First-principles data

| crystal | space group | case | method | remark | result |
|---|---|---|---|---|---|
| reaction SiOH* → OH* + Si* on Mo/Si-terminated tetragonal MoSi2(110) | - | - | harmonic transition-state theory on optB88-vdW//rev-vdW-DF2 | the same calculation in rev-vdW-DF2 missed its lab check on barriers; the barrier may be too low, as DFT didn't follow the whole path | log10 kf(200 °C) in s⁻¹ 5.2; log10 kf(300 °C) in s⁻¹ 6.5; log10 kf(400 °C) in s⁻¹ 7.4; base-10 logarithm of the per-site reverse rate constant in s⁻¹ at 300 °C and unit coverages 7.1 |
| amorphous 5:1:3 indium-gallium-zinc oxide | - | O atom (bonded to 2 In and 1 Zn; 2.92 Å from the defect) at an O vacancy holding two H (charge +2; as one H on metal and a hydroxyl; the missing O was bonded to 3 In and 1 Zn; nearest metals In at 2.1 Å, In at 2.1 Å, In at 2.6 Å, Zn at 2.7 Å and In at 3.6 Å) | r2SCAN meta-GGA | such values missed their lab check; a learned potential made the glass; includes a lasting rearrangement of the glass | C_Q(¹⁷O) 3.32 MHz; quadrupolar asymmetry parameter ηQ 0.57 |
| α-cristobalite SiO2(101) with 4.9 single silanols per nm² | - | C atom (in C12H15Hf; bonded to 3 C and Hf; one of 2 alike) of the adsorbed product of the step O-Hf(MeCp)2(OMe)* → O-HfH(MeCp)2* + H2C=O (earlier: Hf(MeCp)2Me(OMe) binds at O-H and loses Me as CH4), coverage 0.61 per nm² | r²SCAN ΔSCF on r²SCAN+rVV10 geometries | its lab check passed, but had no case like this; the product may have lower forms | EB(C 1s) (adsorbate-free surface E_vac = 0, calibrated to one experimental line) 290.54 eV |
| gaseous WCl4(NH2)⁻ | - | triplet, anion of: amidotetrachlorotungsten | ωB97X-D3(BJ) | - | largest chlorine–tungsten–nitrogen bond angle 118 degrees |
| amorphous In-Ga-Zn oxide (In:Ga:Zn = 1:4:1) | - | Ga atom (bonded to 5 O; to 4 O without the defect; 3.27 Å from the defect) at an O vacancy (charge +2; the missing O was bonded to 3 Ga; nearest metals Ga at 1.8 Å, Ga at 2.1 Å, Ga at 2.3 Å, In at 2.8 Å and Ga at 3.3 Å) | r2SCAN meta-GGA | such values missed their lab check; a learned potential made the glass; includes a lasting rearrangement of the glass | ⁷¹Ga quadrupole coupling constant (C_Q) -13.2 MHz; quadrupolar asymmetry parameter ηQ 0.58 |
| cubic W (tungsten) | Im-3m | free-standing 1.83 nm thick (111) film, 20-layer slab | RPBE on rescaled r²SCAN geometries | - | density of states at the Fermi level 0.456 states/(eV atom) |
| a single Ru adatom on diamond(111), with one H on each top C atom | - | - | r²SCAN+rVV10 | - | nearest-neighbor H distance at the saddle point of the minimum-barrier hop 1.58 angstrom; elevation above the unadsorbed surface's outermost atom at the activated state of the easiest hop 0.66 angstrom; Bader charge at the saddle point for the most favorable hop 0.43 e; absolute Hirshfeld spin moment of the adatom at the saddle point of the easiest hop 0.00 Bohr magnetons |
| buckhornite (Pb2BiAuTe2S3) | - | r²SCAN geometry, a < c < b setting | r²SCAN + SOC | without dispersion, so weakly bound layers or chains may lie too far apart | ballistic conductance per unit area across the (001) plane 0.00656 ×10¹⁵ S/m²; ballistic conductance per unit area across the (100) plane 0.107 ×10¹⁵ S/m²; ballistic conductance per unit area across the (010) plane 0.0908 ×10¹⁵ S/m²; ballistic conductance per unit area across the (110) plane 0.111 ×10¹⁵ S/m²; ballistic conductance per unit area across the (101) plane 0.0982 ×10¹⁵ S/m²; ballistic conductance per unit area across the (011) plane 0.0564 ×10¹⁵ S/m² |
| gaseous Si2F6 | - | name: hexafluorodisilane | PBE0-D3(BJ)//ωB97X-D3(BJ) | - | vertical ionization energy 12.77 eV; ionization energy (adiabatic) 11.36 eV |
| substitutional N at the O site in low-density amorphous InGaZnO4 (ρ = 4.75 g/cm³) | - | on O site, pre-defect bond distances to Zn/In/In = 2.06/2.07/2.09 Å, EC − EF = 0, w.r.t. ½N2 and ½O2 | HSE06 (relaxed in HSE06) | a learned potential made the glass; not checked against measurements, and a related check on crystals missed; one site in one model | E_form, charge state +1 5.28 eV; E_form, charge state 0 4.19 eV; E_form, charge state -1 3.50 eV |
| two-atom system of uncharged Li and K in free space | - | lowest-lying state found, measured from the free-atom dissociation limit | scalar-relativistic PBE0 | not checked against measurements | interaction energy at a separation of 0.6 Å 117.2 eV; interaction energy at a separation of 0.7 Å 79.00 eV; interaction energy at a separation of 0.8 Å 54.94 eV; interaction energy at a separation of 0.9 Å 38.23 eV; interaction energy at a separation of 1 Å 26.35 eV; interaction energy at a separation of 1.1 Å 18.09 eV |
| orthorhombic Y2Pt | Pnma | r2SCAN-optimized geometry with lattice parameters b < a < c | r²SCAN + SOC | - | a-axis ρ₀λ figure of merit in the constant-mean-free-path approximation 41.3 ×10⁻¹⁶ Ω m²; resistivity–mean free path product for transport along b, constant-λ approximation 16.0 ×10⁻¹⁶ Ω m²; c-axis ρ₀λ figure of merit in the constant-mean-free-path approximation 30.0 ×10⁻¹⁶ Ω m²; product of bulk resistivity and electron mean free path ρ0λ (constant λ, conductivity averaged over directions) 25.0 ×10⁻¹⁶ Ω m² |